substrate-free HfO2 film 8 cation layers thick, cut parallel to the (-101) plane of the monoclinic P21/c crystal, 35 Å² surface cell, 1 HF added to each of the top and bottom faces by r2SCAN+rVV10 (remark: not checked against measurements; sensitive to the arrangement of H) => abs(E_vac(top face) − E_vac(bottom face)) 0.01 eV, ionization energy shift with respect to the bare film (referenced to the bulk band edge, average of both faces) 0.63 eV
slab model of the orthorhombic Pca21 Hf0.5Zr0.5O2 (110) surface (free-standing, 8 cation layers), polarization along c, alternating Hf and Zr planes, 1 O replaced by NH per 37 Å² cell on each surface by r2SCAN on r2SCAN+rVV10 geometries (remark: not checked against measurements; sensitive to the arrangement of H) => abs(E_vac(top face) − E_vac(bottom face)) 0.01 eV
a free-standing (100) film of 6 cation layers cut from β (C2/m) Ga2O3, indexed on a 12.2 × 3.0 × 5.8 Å cell, 2×1 cell, with 2 H2O taken up on each face per 35 Å² cell by PBEsol on r2SCAN+rVV10 geometries (remark: not checked against measurements; sensitive to the arrangement of H) => abs(E_vac(top face) − E_vac(bottom face)) 0.32 eV
(11-20)-cut slab of B4 (wurtzite, P63mc) ZnO with 10 cationic layers and vacuum on both sides, 29 Å² surface cell, 4 H2O added to each of the top and bottom faces by PBEsol on r2SCAN+rVV10 geometries (remark: not checked against measurements; some molecules are loosely bound and turn easily; sensitive to the arrangement of H) => abs(E_vac(top face) − E_vac(bottom face)) 0.00 eV
slab model of the orthorhombic Pca21 ZrO2 (100) surface (free-standing, 2 cation layers), polar axis [001], H2O-covered surfaces (2 H2O/26 Å² each) by PBEsol on r2SCAN+rVV10 geometries (remark: not checked against measurements; sensitive to the arrangement of H) => abs(E_vac(top face) − E_vac(bottom face)) 0.00 eV
a free-standing (112) film of 6 cation layers cut from anatase (I41/amd) TiO2, with 3 HF taken up on each face per 29 Å² cell by r2SCAN+rVV10 (remark: not checked against measurements; some molecules are loosely bound and turn easily; sensitive to the arrangement of H) => abs(E_vac(top face) − E_vac(bottom face)) 0.01 eV, ionization energy shift with respect to the bare film (referenced to the bulk band edge, average of both faces) -0.08 eV
freestanding (10-10)-oriented α-Al2O3 (corundum structure, R-3c) film 12 cation layers thick, O exchanged for NH on both surfaces at 3 per 62 Å² each, indexed to lattice parameters 4.8, 4.8 and 13.0 Å by LDA on r2SCAN+rVV10 geometries (remark: not checked against measurements; sensitive to the arrangement of H) => abs(E_vac(top face) − E_vac(bottom face)) 0.00 eV